Q: What does r²SCAN+rVV10 give for NaCl-type AlN with Si on 18.8% of cation sites, compensated by 6.25% cation-site vacancies (0 GPa, Al36Si9N48 quasirandom supercell, single configuration) (remark: the same calculation in HSE06 missed its lab check)?
A: The computed band gap (counting any defect levels) is 4.41 eV.

Task: estimate the ωB97X-D3(BJ) result for gaseous Si(NHSiMe3)⁺ (singlet, cation of: (trimethylsilylamido)silicon).
Answer: Hirshfeld charge on the central Si atom 0.63 e and Hirshfeld charge on the trimethylsilylamido ligand 0.37 e

Q: What does optB88-vdW//r²SCAN+rVV10 give for H2 adsorbed on amorphous SiO2 with 4.1 OH per nm², carrying the product of O-H* + MoCp2H2 → O-MoH(C5H5)2* + H2 (1.45 nm² cell) (remark: not checked against measurements; one patch of a glass that a learned potential made; the precursor's own reaction is doubtful; the slab has a lower form)?
A: The molecular adsorption energy (negative if bound) is -0.16 eV.

Q: What does r²SCAN+rVV10 + harmonic transition-state theory on rescaled r²SCAN geometries and vibrations give for H hopping between interstitial positions in silver [Fm-3m, #225] (quantum tunnelling not included) (remark: the same calculation in r2SCAN missed its lab check on activation energies)?
A: The log10 of the diffusivity in m²/s (100 °C) is -9.9, the log10 of the diffusivity in m²/s (400 °C) is -8.4, the log10 of the diffusivity in m²/s (800 °C) is -7.8, the activation energy of diffusion (Arrhenius slope at 400 °C) is 0.23 eV and the log10 of the diffusion prefactor D0 in m²/s (400 °C) is -6.7.

Task: estimate the rev-vdW-DF2//r²SCAN+rVV10 result for the reaction N-H* + Hf(NMe2)4 → N-Hf(NMe2)3* + HNMe2 (Hf(NMe2)4 = tetrakis(dimethylamido)hafnium) at a full inhibitor layer of butyltrihydroxysilane (bound by Si(nBu)(OH)3 + NH2* → SiC4H11O3* + NH3; 3.4 per nm²), less one molecule per cell, on amorphous Si3N4 with surface densities of 4.3 NH2 and 4.3 NH per nm² (1.16 nm² periodic slab model) (remark: not checked against measurements; its edge-sharing tetrahedra may be unusually reactive; one patch of a glass that a learned potential made; the reference layer relaxed to a lower form; the slab has a lower form).
Answer: reaction energy (from the separated reactants to the adsorbed products) 0.26 eV

Task: estimate the PBEsol ΔSCF on r²SCAN+rVV10 geometries result for an N atom (bonded to 2 C and Ta, and to Ga of the surface) of intact adsorbed Ta(NMe2)5 on bare a-InGaZnO4 (surface coverage 0.86 nm⁻²) (remark: not checked against measurements; one small patch, and a learned potential made the glass; partly dissociated, with a bond stretched by over 18%; at best metastable, as a reacted form is lower; a bond of the surface opens).
Answer: core-level N 1s binding-energy shift (relative to N bonded to 2 C and Ta in gaseous Ta(NMe2)5, 1.45, 1.45 and 1.98 Å from its heavy neighbours) 0.84 eV

Q: What does r²SCAN with semicore states give for an In atom (bonded to 6 O at 2.11 to 2.30 Å) in amorphous In2O3 (defect-free, quenched sample 3) (remark: such values missed their lab check, which had only other elements; a learned potential made the glass; the sign means little, as η is near 1)?
A: The quadrupole coupling C_Q of ¹¹⁵In is -167 MHz.

Task: estimate the r²SCAN on r²SCAN+rVV10 geometries result for a C atom (in C2H3O2; bonded to 2 O and C) of reacted acetic acid (split into C2H3O2 (on Hf) and H (on O)) on hydroxylated m-HfO2(001) at a bridging OH coverage of 7.6 nm⁻² (surface coverage 0.95 nm⁻²) (remark: other products may be lower; less sure, as electrons probably drifted into a level that the hole pulls down).
Answer: Bader charge of C (with the core hole, counting its charge) 0.46 e and adsorbate's gain of Bader electrons with the core hole (which overstates the charge transfer) 0.20